Calculated properties

SiGeN2O (P21), +2% biaxial strain in the (100) plane, other dimensions held; DFT-PBEsol (remark: without LO-TO splitting); highest Γ-point phonon frequency: 967 cm-1
CdNiO2 (#227); DFT-PBE; ΔHf: -0.70 eV atom⁻¹
Ni5Au8Cu2 (Immm); DFT-PBE; lattice parameter a: 2.841 angstrom; b lattice parameter: 10.91 angstrom; cell length c: 14.29 angstrom
HfSnO4 (P-4m2); revTPSS; theoretical minimum direct energy gap: 2.099 eV
WMoCSi (#156), +1% biaxial strain parallel to (0001); DFT-PBEsol; lattice parameter a: 2.991 angstrom; cell length c: 6.466 angstrom; theoretical density: 10.60 g/cc; nearest-neighbor distance averaged over all atoms: 2.285 angstrom; shortest Mo–neighbor distance in the first coordination shell: 2.220 angstrom; maximum first-shell Mo–neighbour separation r_max: 2.220 angstrom
Sr2HfSnO6 (#87), -1% biaxial strain parallel to (001); vdW-DF; theoretical minimum direct energy gap: 4.422 eV
BaTaO3 (#221); DFT-PBEsol; average volume per atom: 13.6 A^3/atom
LaYO3 (#156), ε_biax = -3.6% in the (11-20) plane, all other strains zero; GW (G0W0 from PBE); theoretical bandgap: 5.54 eV
CTiO4 (I41/amd); DFT-PBE; hole effective mass mh* harmonically averaged over directions: 2.008 m₀; modulus of rigidity (Hill average): 113.0 GPa; E_Hill: 281.5 GPa
ordered In0.5Ga0.5Sb (#166); DFT-PBE; lowest optical-branch frequency at the BZ center (negative for an imaginary mode): 60.91 cm-1
Pt2Ru2GeSi3 (Pm), -3% biaxial strain in the (001) plane; DFT-r2SCAN; average volume per atom: 14.0 A^3/atom
SrC2N2S2 (#15), [010] axis strained by -2.4%, remaining dimensions unchanged; HSEsol; theoretical bandgap: 4.75 eV